We ran SevenNet-l3i5 (machine-learned potential) on TaW2Nb (C2/m) and found that its isotropic shear modulus μ (Hill approximation) is 55.58 GPa, its isotropic Young's modulus in the Voigt–Reuss–Hill (VRH) scheme is 155.2 GPa, its Poisson's ratio (Voigt–Reuss–Hill average) is 0.396, its longitudinal acoustic velocity (polycrystalline average) is 4.546 km s⁻¹, its S-wave velocity of the polycrystalline material is 1.889 km s⁻¹ and its Debye temperature from elastic wave velocities is 247.0 K.
We ran PET-OMat-S (machine-learned potential) on AlMnSi (I4mm, #107) and found that its isotropic shear modulus μ (Hill approximation) is 130.4 GPa, its isotropic Young's modulus in the Voigt–Reuss–Hill (VRH) scheme is 314.7 GPa, its elastic constant C11 is 301.4 GPa, its elastic constant C12 is 120.2 GPa, its elastic constant C13 is 117.4 GPa and its elastic constant C33 is 294.2 GPa.
When GaGeSb (P-3m1, #164) is calculated with PET-OMAD-S (machine-learned potential), the isotropic shear modulus μ (Hill approximation) is 25.25 GPa, the isotropic Young's modulus in the Voigt–Reuss–Hill (VRH) scheme is 64.67 GPa, the elastic constant C11 is 85.72 GPa, the elastic constant C12 is 31.67 GPa, the elastic constant C13 is 27.72 GPa and the elastic constant C33 is 96.83 GPa.
We ran MACE-MPA-0 (machine-learned potential) on Sc2LuN (R-3m, #166) and found that its isotropic shear modulus μ (Hill approximation) is 41.86 GPa, its isotropic Young's modulus in the Voigt–Reuss–Hill (VRH) scheme is 107.9 GPa, its elastic constant C11 is 181.3 GPa, its elastic constant C12 is 66.12 GPa, its elastic constant C13 is 32.23 GPa and its elastic constant C33 is 153.6 GPa.